{"formula": "Al(CH3CH(CH2)CH3)3 adsorbed on Al-terminated RuAl(100) precovered with 14.9 Al per nm²", "case": "1.61 nm² cell", "xc": "RPBE//rev-vdW-DF2", "remark": "the same calculation in rev-vdW-DF2 missed its lab check on clean surfaces; an adsorbed state may be short-lived; the layer is metastable; the clean surface was searched harder than the layer; it binds differently on the clean surface", "shift in adsorption energy vs. the clean surface (positive if weaker) [eV]": 0.23}
{"formula": "an extra Sr atom in phosphosilicate glass with one P to eight Si", "case": "charge +2, mean over cells", "xc": "HSE06 on r2SCAN geometries", "remark": "not checked against measurements; the glass is a bond-switching model", "E_m for migration 10 Å away from the lowest-energy site [eV]": 1.92}
{"formula": "beta-Ga2O3", "sg": "C2/m, no. 12", "case": "defect pair of an Al atom occupying a Ga lattice site and a Zn atom occupying a Ga lattice site, charge +1, spin 1, on the Ga site with 4 O at a mean 1.84 Å and the Ga site with 6 O at a mean 2.00 Å, about C1 symmetry, nucleus: Zn with 4 O at 1.85 to 2.02 Å, part of the defect, 2.02 Å from the atom with the most spin", "xc": "DD-PBE0 on HSE06 geometries", "C_Q(⁶⁷Zn) [MHz]": -32.2, "spin density integrated over the atom's Voronoi cell [electrons]": 0.004}
{"formula": "tetragonal perovskite O3PbTi", "case": "Nb atom occupying a Pb lattice site", "xc": "r2SCAN with HSE06 band edges", "remark": "less sure for a partly filled d or f shell; the host's gap is unsure", "(+2/+3) level relative to the valence band maximum [eV]": 1.78, "(+2/+3) level's depth below the conduction band minimum [eV]": 1.28}
{"formula": "adsorbed CO2 on Rh(211) with preadsorbed CO at 9.4 per nm²", "case": "surface cell area 1.07 nm²", "xc": "r2SCAN+rVV10//rev-vdW-DF2", "remark": "the same calculation in rev-vdW-DF2 missed its lab check on clean surfaces; the slab's lower magnetic state isn't used; it binds differently on the clean surface", "shift in adsorption energy vs. the clean surface (positive if weaker) [eV]": 0.77}
{"formula": "O vacancy with added H and F near the interface of SiO2 on Si(001) (model 2)", "case": "0.8 Å from interface 1 on the Si side", "xc": "HSE06", "remark": "one site in one model", "total spin magnetization in charge state 0 [Bohr magnetons]": 0.00}
{"formula": "α-AlF3(11-20)", "case": "reaction Al* + 3 F* + 3 HI(g) → Al vacancy + AlI3(g) + 3 HF(g) at a top Al atom (originally bonded to 5 F), 1.39 nm² surface cell", "xc": "RPBE//r2SCAN+rVV10", "remark": "r2SCAN+rVV10 missed its lab check on which materials etch", "overall ΔE per removed atom [eV]": 3.06}
{"formula": "initially clean Cu(111) surface with Br at a coverage of 6.1 × 10¹⁴ cm⁻²", "case": "recoil ejection of CuBr from the surface, CuBr incl. shared ligands, outward surface-normal recoil of 6.232 eV (one trajectory), 9 Cu-Cu and 2 Br-Cu surface bonds, Cu 2.03 Å below the top atom, 0.66 nm² cell, 0 K", "xc": "r2SCAN molecular dynamics", "magnetic moment enclosed by the atom-centred spheres of the CuBr at a simulation time of 160.56 fs [Bohr magnetons]": 0.00, "magnetic moment enclosed by the atom-centred spheres of the CuBr at a simulation time of 195.42 fs [Bohr magnetons]": 0.00, "magnetic moment enclosed by the atom-centred spheres of the CuBr at a simulation time of 228.86 fs [Bohr magnetons]": 0.00, "magnetic moment enclosed by the atom-centred spheres of the CuBr at a simulation time of 269.75 fs [Bohr magnetons]": 0.00, "magnetic moment enclosed by the atom-centred spheres of the CuBr at a simulation time of 311.6 fs [Bohr magnetons]": 0.00, "magnetic moment enclosed by the atom-centred spheres of the CuBr at a simulation time of 371.39 fs [Bohr magnetons]": 0.00}
{"formula": "zincblende Si0.5Ge0.5", "sg": "F-43m, no. 216", "case": "Ag atom occupying a Si lattice site, an ordered alloy, charge -2, spin 1/2, about C1 symmetry, nucleus: Si with 4 Ge at 2.40 Å, 6.04 Å from the atom with the most spin", "xc": "HSE06", "spin density integrated over the atom's Voronoi cell [electrons]": 0.017, "s-orbital spin population in the atom's PAW sphere [electrons]": 0.002, "p contribution to the site's PAW-sphere spin magnetisation [electrons]": 0.007}
{"formula": "vacant Si site near the interface between a SiO2 overlayer and Si0.75Ge0.25(110) constrained to the in-plane lattice of Si", "case": "6.5 Å deep on the Si0.75Ge0.25 side of interface 2, 2 Ge + 2 Si nearest neighbours, E_F = E_VBM(Si0.75Ge0.25), referenced to elemental Si", "xc": "HSE06", "remark": "one site in one model; the defect moves or rebonds away from this site; not checked against measurements", "ΔH_f (q = -3) [eV]": 5.99}
{"formula": "anatase O2Ti", "case": "Sc atom occupying a Ti lattice site, net magnetization 1 μB (q = 0), 0 μB (q = -1)", "xc": "DD-r2SCAN", "remark": "the same atoms are lower as another defect; the host itself traps this carrier about as well", "(-1/0) level relative to the valence band maximum [eV]": 0.99, "(-1/0) level's depth below the conduction band minimum [eV]": 2.98}
{"formula": "hydroxylated α-cristobalite SiO2(101) (single silanols, 4.9 OH/nm²)", "case": "N atom (in a molecule with no bond to the surface; bonded to 2 C and Zr; one of 4 alike) of intact adsorbed Zr(NEtMe)4, at a coverage of 0.61/nm²", "xc": "PBEsol ΔSCF on r2SCAN+rVV10 geometries", "remark": "not checked against measurements; at best metastable, as a reacted form is lower", "N 1s core-level shift with respect to N bound to 2 C and Zr in gaseous Zr(NEtMe)4 [eV]": 0.25}
{"formula": "bare β-Si3N4(0001)", "case": "F atom (in C4F5; bonded to C, and to Si of the surface) of reacted octafluorocyclobutane (split into C4F5 (on N and Si) and 3 × F (on Si)), coverage 0.67 per nm²", "xc": "r2SCAN+rVV10", "remark": "the surface is metastable, as it has a lower form; other products may be lower", "interatomic distance between bonded F and C atoms [Å]": 1.57, "adsorbate–surface F–Si bond length [Å]": 1.76, "vertical distance above the highest heavy atom of the adsorbate-free surface [Å]": 1.1}
{"formula": "wurtzite GaN", "sg": "P63mc, no. 186", "case": "defect pair of an As atom occupying a N lattice site and an interstitial Li atom, defect charge of +1", "xc": "r2SCAN", "remark": "such values missed their lab check, which had only other elements", "Ga 2p ΔBE (initial state, defective minus perfect crystal, 2-atom average at 1.9 Å from the defect center) [eV]": 0.79, "initial-state shift in Ga 2p core-electron binding energy (ΔCEBE) from its perfect-crystal value, for a single atom 2.6 Å from the defect center [eV]": 0.79, "initial-state shift in Ga 2p core-electron binding energy (ΔCEBE) from its perfect-crystal value, for a single atom 2.9 Å from the defect center [eV]": 0.71, "initial-state shift in Ga 2p core-electron binding energy (ΔCEBE) from its perfect-crystal value, for a single atom 3.0 Å from the defect center [eV]": 0.46, "initial-state shift in Ga 2p core-electron binding energy (ΔCEBE) from its perfect-crystal value, for a single atom 3.3 Å from the defect center [eV]": 0.42, "Ga 2p ΔBE (initial state, defective minus perfect crystal, 2-atom average at 3.5 Å from the defect center) [eV]": 0.56}
{"formula": "Ag substituting for Ir at the Σ3 (111)[1-10] symmetric tilt grain boundary in CsCl-type IrAl", "case": "substituting on the most compressed Ir site, one solute atom per 0.62 nm²", "xc": "r2SCAN", "remark": "not checked against measurements", "solute binding energy relative to a substitutional site in bulk IrAl, negative if bound [eV]": -0.25}
{"formula": "free-standing (011) slab of polar orthorhombic (Pca21) HfO2 with 8 cation layers", "case": "c as the polar axis, H⁺ adsorbed on the negative surface and O exchanged for N on the positive surface, 1 of each per cell of area 37 Å²", "xc": "HSE06 on r2SCAN+rVV10 geometries", "remark": "not checked against measurements; the bare film is only metastable", "energy change relative to the clean slab per surface charge pair added, with NH3 uptake and H2O release (negative if favourable) [eV]": 0.332}